Formula; Symmetry; Case; Method; Result
tetragonal Al₂CuCo; No. 123; Ru_{Co} defect, doped with 25% ruthenium; vdW-DF-cx; "N(E) within ~0.4 eV of EF 0.405 states/eV per atom; total magnetic moment per cell 0.000 Bohr magnetons; largest on-site spin moment 0.000 Bohr magnetons"
TaSi2; P3212; neutral Si vacancy, 27-atom cell; GGA-PBEsol; N(E) within ~0.4 eV of EF 0.300 states/eV per atom